Simulation summary

At the DFT-PBE level, ordered Ga0.5AlIn0.5O3 [Cm, no. 8] shows a mean interatomic distance between aluminum and its 4 nearest neighbouring atoms of 1.920 Å and a mean interatomic distance between indium and its 4 nearest neighbouring atoms of 2.019 Å.

At the PBE+D3(BJ) level, Ga2AlLi3S6 [C2, no. 5] shows a mean interatomic distance between aluminum and its 4 nearest neighbouring atoms of 2.308 Å and a mean interatomic distance between gallium and its 4 nearest neighbouring atoms of 2.350 Å.

According to DFT-PBEsol, Al3Ga2Sb5 [C2] has a mean interatomic distance between aluminum and its 4 nearest neighbouring atoms of 2.669 Å.

According to DFT-PBE, ordered In0.25Al0.5Ga0.25Sb [Pmm2, no. 25] has a mean interatomic distance between aluminum and its 4 nearest neighbouring atoms of 2.708 Å.

At the DFT-PBEsol level, AlGaO3 [Cm, no. 8] shows a mean interatomic distance between aluminum and its 4 nearest neighbouring atoms of 1.844 Å.

According to DFT-r2SCAN, Ga2InAl3Sb6 [P1, no. 1] has a mean interatomic distance between aluminum and its 4 nearest neighbouring atoms of 2.681 Å.

At the DFT-PBEsol level, GaAlInN3 [Cc, no. 9] shows a mean interatomic distance between aluminum and its 4 nearest neighbouring atoms of 1.895 Å and a mean interatomic distance between gallium and its 4 nearest neighbouring atoms of 1.953 Å.

At the DFT-r2SCAN level, AlScGaIn3N6 [Cm, no. 8] shows a mean interatomic distance between aluminum and its 4 nearest neighbouring atoms of 1.940 Å and a mean interatomic distance between scandium and its 4 nearest neighbouring atoms of 2.082 Å.